DFT results

With HSE06 ΔSCF, we obtain for a Si atom (bonded to 1 O at 1.62 Å, 1 H at 1.69 Å and 2 Si at 2.34 to 2.38 Å; bonded to the added H; 1.0 Å into the Si from the interface) at interstitial H (charge +1; 1.9 Å into the Si from the interface) in a stack of SiO2/Si(001) (model 2) (remark: atoms' shifts narrowly missed their lab check; one small model of the interface; the frozen core made Si's shifts 12% too large in test molecules) a Si 2p binding energy shift with respect to the average in the interior of defect-free silicon of 2.42 eV.
With HSE06 ΔSCF, we obtain for a Si atom (bonded to 4 C at 1.80 to 1.87 Å; bonded to the added C; 3.5 Å into the 4H-SiC from the interface at the C face (000-1) of 4H-SiC) at interstitial C (charge +1; spin moment 1 μB; 5.3 Å into the 4H-SiC from the interface at the C face (000-1) of 4H-SiC) in a stack of 4H-SiC/SiO2 heterostructure formed on the polar faces (remark: atoms' shifts narrowly missed their lab check; one small model of the interface; the mean of any spin-split line; the frozen core made Si's shifts 12% too large in test molecules) a Si 2p core-level shift relative to the same atom in the defect-free structure of 0.39 eV.